First-principles data

When the gas-phase reaction SiH2(NEt2)2 + H2O → SiH2(NEt2)(OH) + HNEt2 is calculated with PBE0-D3(BJ) (remark: not checked against measurements), the reaction enthalpy at 298 K is -37.1 kJ/mol and the reaction entropy at 298 K and 1 bar is 35 J/(mol K).

When an O vacancy near the interface of HfO2/SiO2 on Si(001) (2.1 Å into the amorphous SiO2 from interface 2, the first interface of SiO2 with HfO2, at a site bonded to 2 Si, Fermi level at the VBM of Si, against O2 molecules) is calculated with HSE06 hybrid DFT (remark: one site in one model; includes a wider rearrangement of the stack; not converged with the cell's size; not checked against measurements), the formation energy (charge +1) is 5.68 eV.

When imidazole adsorbed on Ru(0001), with a quarter layer of O in hcp hollows (2×2) (coverage 0.99 per nm², intact) is calculated with rev-vdW-DF2, the shortest bond from adsorbate N to surface Ru is 2.17 Å.

When the gas-phase reaction between MoO2I2 and H2 yielding the addition product Mo(OH)2I2 is calculated with transition-state theory with Eckart tunneling on PBE0-D3(BJ)//ωB97X-D3(BJ) (remark: not checked against measurements; needs a change of spin, so may be far slower; may be far slower at low pressure; a path in another spin may be far faster), the log10 of the rate constant in cm³ molecule⁻¹ s⁻¹ (100 °C, singlet path, high-pressure limit) is -38.0, the log10 of the rate constant in cm³ molecule⁻¹ s⁻¹ (200 °C, singlet path, high-pressure limit) is -33.7, the log10 of the rate constant in cm³ molecule⁻¹ s⁻¹ (300 °C, singlet path, high-pressure limit) is -30.2 and the log10 of the rate constant in cm³ molecule⁻¹ s⁻¹ (400 °C, singlet path, high-pressure limit) is -27.7.

We ran DD-RSH-CAM on the Sr_Hf defect in m-hafnia and found that its transition level above valence band (+2/+1) is 0.66 eV, its transition level below conduction band (+2/+1) is 6.12 eV, its transition level above valence band (+1/0) is 1.38 eV, its transition level below conduction band (+1/0) is 5.40 eV, its transition level above valence band (0/-2) is 1.95 eV and its transition level below conduction band (0/-2) is 4.84 eV.

When hexagonal CaZnSn (space group P63mc) (after r2SCAN structural relaxation) is calculated with LAK, the product ρλ of resistivity and mean free path (constant mean free path, along a) is 81.5 ×10⁻¹⁶ Ω m², the product ρλ of resistivity and mean free path (constant mean free path, along c) is 157 ×10⁻¹⁶ Ω m² and the product ρλ of resistivity and mean free path (constant mean free path, from the conductivity's mean over directions) is 97.1 ×10⁻¹⁶ Ω m².

We ran r2SCAN meta-GGA on an O atom (bonded to 2 Ga and 1 Zn; 2.39 Å from the defect) at an O vacancy (charge +2; the missing O was bonded to 2 In and 2 Zn; nearest metals In at 2.4 Å, Zn at 2.4 Å, In at 2.4 Å, Zn at 2.5 Å and Zn at 3.2 Å) in amorphous InGaZnO4 quenched at 270 K/ps (remark: such values missed their lab check; a learned potential made the glass) and found that its quadrupole coupling C_Q of ¹⁷O is 4.55 MHz and its field-gradient asymmetry η is 0.18.

We ran r2SCAN ΔSCF on r2SCAN+rVV10 geometries on a C atom (in C3H9Si; bonded to 3 H and Si; one of 3 alike) of the adsorbed product of the step O-H* + SiMe3(NMe2) → O-SiMe3* + HNMe2 on amorphous Al2O3 with 7.2 OH groups/nm² (coverage 0.90 × 10¹⁴ cm⁻²) (remark: its lab check passed, but had no case like this; one small patch, and a learned potential made the glass; the surface is metastable, as it has a lower form; the product may have lower forms) and found that its core-level C 1s binding energy (from the vacuum level of the adsorbate-free surface, calibrated to one measured line) is 288.65 eV.

When orthorhombic antipolar ZrO2 (space group No. 61, Pbca) containing indium on 12.5% of its cation sites and charge-balancing oxygen vacancies on 3.12% of its O sites (unstressed, disorder represented by a single Zr28In4O62 quasirandom cell) is calculated with r2SCAN meta-GGA (remark: not checked against measurements), the theoretical band gap (counting any defect levels) is 4.10 eV.

When Mg-doped GaAs (F-43m, 3.4×10²⁰ cm⁻³, 1.56% of Ga sites substituted) (host at its undoped r2SCAN lattice constants, with an ordered array of neutral impurities) is calculated with r2SCAN meta-GGA (remark: the same calculation in HSE06 missed its lab check), the change from spin-orbit coupling in the optical effective mass (undoped host with as many holes in rigid bands) is 23 %.

We ran rev-vdW-DF2//r2SCAN+rVV10 on the reaction HF(g) → HF(surface, split or whole) on fluorinated wurtzite ZnO(0001) (5.6 bridging F/nm²) after adsorption of 3.7 HF/nm² (in-plane supercell area: 1.08 nm2) (remark: not checked against measurements; a rebuilt layer, which a real surface needn't reach; the polar slab has an unscreened field) and found that its mean reaction energy (from zero up to this coverage) is -1.30 eV and its mean reaction energy (from 1.9 per nm² up to this coverage) is -1.20 eV.

When C on O's site next to F on O's site in HfZrO4 (space group Pc) (polar orthorhombic phase, Hf and Zr in alternate (001) planes, charge -1, on the O site with 2 Hf at 2.12 to 2.24 Å and 2 Zr at 2.15 to 2.26 Å and the O site with 2 Zr at 2.03 to 2.16 Å and 1 Hf at 2.13 Å, atom: F with 2 Zr at 2.09 to 2.37 Å, 1 Hf at 2.27 Å, 1 C at 2.59 Å and 3 O at 2.66 to 2.69 Å, part of the defect) is calculated with HSE06 ΔSCF on r2SCAN geometries (remark: such values missed their lab check, which had only other elements), the core-level F 1s binding-energy shift (relative to F on O's site at charge +1) is -0.63 eV.

We ran r2SCAN meta-GGA on an In atom (bonded to 5 O; to 4 O without the defect; 3.44 Å from the defect) at interstitial H (charge +1; as a hydroxyl; nearest metals In at 2.5 Å, Zn at 2.5 Å, Zn at 2.5 Å, Ga at 2.7 Å and Ga at 3.0 Å) in amorphous In-Ga-Zn-O (In:Ga:Zn = 3:1:2) (remark: such values missed their lab check, which had only other elements; a learned potential made the glass) and found that its quadrupole coupling C_Q of ¹¹⁵In is 167 MHz and its field-gradient asymmetry η is 0.85.

When an In atom (bonded to 6 O at 2.08 to 2.51 Å) in amorphous In2O3 (defect-free, quenched sample 2) is calculated with r2SCAN meta-GGA (remark: such values missed their lab check, which had only other elements; a learned potential made the glass), the quadrupole coupling C_Q of ¹¹⁵In is 218 MHz and the field-gradient asymmetry η is 0.15.

We ran rev-vdW-DF2 on an ordered monolayer of the carboxylic acid C19H38O2 (R-COOH → RCOO* + ½ H2, R = octadecyl) on adsorbate-free Ir(111) surface (3.93 molecules/nm², 1 per cell) (remark: this kind of calculation missed its lab check; such changes were mostly too negative) and found that its change in work function on coating is -2.08 eV.

When the gas-phase dissociation ZrCpF⁻ → ZrCp⁻ + F is calculated with ωB97M-V//ωB97X-D3(BJ) (remark: not checked against measurements; a ground state's spin is unsure; spin-contaminated), the dissociation energy at 0 K is 6.77 eV.